Compound	Symmetry	Method	Result
Bi2CuRuO6	P21/c	r²SCAN shifted to the HSE06 gap	refractive index at a wavelength of 589 nm 2.30
K2CuIBr6	I4/mmm	r²SCAN+rVV10 shifted to the HSE06 gap	refractive index at a wavelength of 589 nm 1.98
Ce(OH)2Cl	P21/m	r²SCAN+U shifted to the HSE06 gap	refractive index at 589 nm nearly parallel to a* 1.75; refractive index n along [010] at λ = 589 nm 1.78; principal refractive index at 589 nm (axis inclined 6° to c) 1.79
K3Pb2NbS6	C2/m	r²SCAN+rVV10 shifted to the HSE06 gap	refractive index at a wavelength of 589 nm 1.95
BaRuOF4	Pbcm	r²SCAN shifted to the HSE06 gap	refractive index at a wavelength of 589 nm 3.77
triclinic Rb2Cu2NiCl6	P-1	r²SCAN+U+rVV10 shifted to the HSE06 gap	principal refractive index at 589 nm (axis inclined 27° to c) 1.79; RI at 589 nm (vibration direction 56° from b) 1.80; refractive index at 589 nm nearly parallel to a* 1.89
rhombohedral CsTeF6	R-3m	r²SCAN shifted to the HSE06 gap	refractive index perpendicular to the c axis at 589 nm 1.43; refractive index n in the crystallographic c direction at λ = 589 nm 1.49
TcOF3	P212121	r²SCAN shifted to the HSE06 gap	refractive index at a wavelength of 589 nm 2.31
tetragonal Cs2PdI2Br4	I4/mmm	r²SCAN+rVV10 shifted to the HSE06 gap	refractive index at a wavelength of 589 nm 2.31
triclinic Ra2Po3	P-1	r²SCAN+rVV10 shifted to the HSE06 gap	refractive index at a wavelength of 589 nm 2.73
C20H18Br4Cl2I2N2O2	P-1	r²SCAN+rVV10 shifted to the HSE06 gap	refractive index at a wavelength of 589 nm 1.41
triclinic Sr2AgF6	P-1	r²SCAN shifted to the HSE06 gap	principal refractive index at 589 nm (axis inclined 54° to c) 1.61; principal refractive index at 589 nm (axis inclined 43° to c) 1.67
trigonal NiVBr6	P-31m	r²SCAN+U+rVV10 shifted to the HSE06 gap	refractive index at a wavelength of 589 nm 1.40; optical absorption coefficient for vertical transitions at a wavelength of 589 nm 36 per μm
rhombohedral BiMgF6	R-3	r²SCAN shifted to the HSE06 gap	refractive index perpendicular to the c axis at 589 nm 1.58; refractive index n in the crystallographic c direction at λ = 589 nm 1.25
monoclinic Rb3NpPu2S6	C2/m	r²SCAN+rVV10 shifted to the HSE06 gap	principal refractive index at 589 nm (3° from a) 3.19; refractive index n along [010] at λ = 589 nm 3.70
orthorhombic RbKAs3	Fmmm	r²SCAN+rVV10 shifted to the HSE06 gap	refractive index at a wavelength of 589 nm 1.16
monoclinic Ag2RuO2F4	C2/m	r²SCAN+rVV10 shifted to the HSE06 gap	refractive index at a wavelength of 589 nm 3.57
cubic Rb2CuFeCl6	Fm-3m	r²SCAN+U shifted to the HSE06 gap	refractive index at a wavelength of 589 nm 3.09
CaLaV2O6	Pm	r²SCAN+U shifted to the HSE06 gap	refractive index at a wavelength of 589 nm 2.39
C18H8B2N4S4	P-1	r²SCAN+rVV10 shifted to the HSE06 gap	refractive index at a wavelength of 589 nm 1.84
SrRhIrO6	P312	r²SCAN shifted to the HSE06 gap	refractive index perpendicular to the c axis at 589 nm 2.19; refractive index n in the crystallographic c direction at λ = 589 nm 1.94
triclinic HgCrF6	P-1	r²SCAN+U shifted to the HSE06 gap	principal refractive index at 589 nm (axis inclined 32° to c) 1.67; RI at 589 nm (vibration direction 27° from b) 1.79; principal refractive index at 589 nm (68° from a) 1.83
CaLaMo2O6	Pm	r²SCAN+U shifted to the HSE06 gap	refractive index at a wavelength of 589 nm 2.01; optical absorption coefficient for vertical transitions at a wavelength of 589 nm 9.3 per μm
Ca2CoRuO6	P-1	r²SCAN+U shifted to the HSE06 gap	RI at 589 nm (vibration direction 49° from b) 2.81; principal refractive index at 589 nm (axis inclined 43° to c) 2.88; principal refractive index at 589 nm (40° from a) 3.35
C4H2N3S2	P-1	r²SCAN+rVV10 shifted to the HSE06 gap	refractive index at a wavelength of 589 nm 1.21
monoclinic YTiIrO6	C2/c	r²SCAN shifted to the HSE06 gap	refractive index at a wavelength of 589 nm 1.75
orthorhombic Li3RhH4	Cmcm	r²SCAN shifted to the HSE06 gap	refractive index at a wavelength of 589 nm 1.74
trigonal CaPuIrO6	P-31c	r²SCAN shifted to the HSE06 gap	refractive index at a wavelength of 589 nm 0.75
monoclinic Rb2CePuSe4	P2/m	r²SCAN+rVV10 shifted to the HSE06 gap	refractive index approximately perpendicular to (001) at a wavelength of 589 nm 2.10; refractive index n along [010] at λ = 589 nm 2.33; principal refractive index at 589 nm (4° from a) 2.35
triclinic FeCl6	P-1	r²SCAN+U+rVV10 shifted to the HSE06 gap	principal refractive index at 589 nm (42° from a) 1.94; principal refractive index at 589 nm (axis inclined 38° to c) 2.00; RI at 589 nm (vibration direction 30° from b) 3.73
tetragonal Tl2VCl6	I4/mmm	r²SCAN+U+rVV10 shifted to the HSE06 gap	refractive index perpendicular to the c axis at 589 nm 2.41; refractive index n in the crystallographic c direction at λ = 589 nm 2.50
cubic Ba2NpVO6	Fm-3m	r²SCAN shifted to the HSE06 gap	refractive index at a wavelength of 589 nm 3.85